Ni7Al3 (C2/m), neutral Al vacancy (next to 2 Al and 10 Ni), 30-atom cell / r²SCAN+rVV10 / mean density of states in a window of roughly ±0.4 eV centred on EF: 0.868 states/eV per atom
WPd12 (Im-3), neutral C interstitial, 26-atom cell, W-rich / HSE06 (remark: doubtful: it includes the strain energy of another functional's geometry) / E_f: 0.81 eV
Sc8Rh4Co2NiPd (P2/m) / PET-OMat-S (machine-learned potential) / bulk elastic modulus: 120 GPa
PtNi2Al3 (P-3m1), (10-10) surface, 3.6 Å film / TM (remark: doubtful) / mean density of states in a window of roughly ±0.2 eV centred on EF: 0.613 states/eV per atom
Cr3N2 (C2/m, monoclinic) / r²SCAN / cell length a: 13.44 angstrom / unit-cell edge length b: 2.704 angstrom / unit cell dimension c: 7.480 angstrom
Hf2TiN3(100) surface (P21/m, monoclinic), film thickness 16.2 Å / HSE06 (remark: doubtful: it includes the strain energy of another functional's geometry) / surface energy per unit area: 2.55 J/m2
NbSn3S8, isolated sheet / r²SCAN / mean density of states in a window of roughly ±0.4 eV centred on EF: 0.200 states/eV per atom
LaPtGe2 (P21/m), neutral La vacancy, 32-atom cell / r²SCAN / mean density of states in a window of roughly ±0.4 eV centred on EF: 0.409 states/eV per atom